* Sn solute at the Σ9(114)[1-10] STGB in fcc Ir, most stable site, one solute atom per 1.25 nm²: DFT-r2SCAN shortest Sn–Ir interatomic distance involving the solute 2.73 Å, QTAIM charge of the Sn solute 1.09 e, atomic volume of the Sn solute (Voronoi) 17.1 Å3